Compound; Symmetry; System; Method; Result; measured
trigonal GaAl2P2Sb; #156; +3% strain along [0001], no Poisson relaxation; PET-OMat-S (machine-learned potential); "energy relative to the unstrained cell 8.698 meV/atom; uniaxial stress, positive in tension 3.822 GPa"; -
tetragonal Ge3C; #115; -; revPBE; elastic Debye temperature 417.3 K; -
lonsdaleite Si; -; -; PBEsol; "lattice constant a 3.824 Å; lattice constant c 6.323 Å; density 2.330 g/cm³; mean distance to the nearest neighbour 2.347 Å; shortest distance from Si to its first shell of neighbours 2.347 Å; longest distance from Si to its first shell of neighbours 2.365 Å"; "a = 3.8, c = 6.28 Å (Si(IV), hexagonal hP4, 293 K, metastable phase); Si (diamond type, Fd-3m): density 2.33 g/cm³"
rhombohedral Al4C3; #166; at 15 gigapascals; PET-OMAD-S (machine-learned potential); "shear modulus (Hill average) 115.3 GPa; Young's modulus (Hill average) 294.2 GPa; elastic constant C11 384.0 GPa; elastic constant C12 194.9 GPa; elastic constant C13 91.74 GPa; elastic constant C33 448.6 GPa"; -